Computed values

monoclinic LuBiCl6 (C2) / DFT-r2SCAN / density: 3.89 g/cm3 / energy relative to competing phases: -2 meV/atom / cohesive energy (E_coh): 3.66 eV per atom
cubic calcium peroxide (Pa-3) / DFT-r2SCAN / mean atomic volume: 13 Å3/atom
monoclinic BaAcN4 (C2/m) / DFT-r2SCAN / E_f: -0.7 eV per atom
tetragonal La6MgIn (P4/mmm) / DFT-r2SCAN / incompressibility: 33 GPa
MoRe2N (P-6m2) / DFT-r2SCAN / E_f: -0.2 eV per atom
Na2LiTaNb2O6 (P3m1), (0001) surface / DFT-r2SCAN (remark: may be polar) / surface energy σ: 1.0 J m⁻²
triclinic Rb2BaGeTe4 (P1) / r²SCAN+rVV10 / computed electronic band gap: 1.4 eV
K2AlOHF5 (P2) / DFT-r2SCAN / mean atomic volume: 14 Å3/atom
orthorhombic gadolinium orthoferrite (Pnma) / DFT-r2SCAN (remark: the magnetic order is undecided) / net magnetization: 0.0 μB per atom [expt.: saturation moment per atom 0.0098 μB (orthoferrite, in a saturating field, weak ferromagnetic moment of canted antiferromagnet)]
ErNi2P2 (I4/mmm), (116) surface, no spin / DFT-r2SCAN / surface energy σ: 1.3 J m⁻²
TiNb2Ge (P42/mmc) / DFT-r2SCAN / net magnetization: 0.2 μB per atom
PdGa2Te4 (I4/m), temperature: 600, bands: hse06, carriers: electrons, doping: 19 / strained cells' levels (r²SCAN, without spin-orbit coupling) / CBM deformation potential E_def: 1.2 eV
hexagonal Pt3B2S6 (P6/m) / DFT-r2SCAN / computed electronic band gap: 0.6 eV
tetragonal BaNbO2N (P4mm) / r²SCANh / net magnetization: 0.0 μB per atom
orthorhombic ZnGa3ON3 (Pmn21), temperature: 300 / Boltzmann equation in PET-MAD, on a structure that the potential relaxed and DFT didn't / average lattice thermal conductivity at 300 K from the Boltzmann transport equation with a machine-learned potential: 51.06 W m-1 K-1 / BTE-calculated κ_latt in the direction of easiest heat flow at 300 K (ML interatomic potential): 52.11 W m-1 K-1 / lattice contribution to the thermal conductivity at 300 K, minimized over direction (Boltzmann equation, ML interatomic potential): 50.18 W m-1 K-1 / MLIP-based Boltzmann-transport lattice thermal conductivity anisotropy (highest/lowest direction) at 300 K: 1.04 / isotropic average of κ_l at 300 K in the absence of isotopic disorder (MLFF-based Boltzmann transport calculation): 53.37 W m-1 K-1 / MLIP-predicted mean relative line width of the phonon modes at 300 K from the Peierls-Boltzmann equation: 0.70 %
cubic perovskite barium metasilicate (210) surface (Pm-3m) / DFT-r2SCAN (remark: perhaps lowered by a distortion) / surface energy σ: 0.6 J m⁻²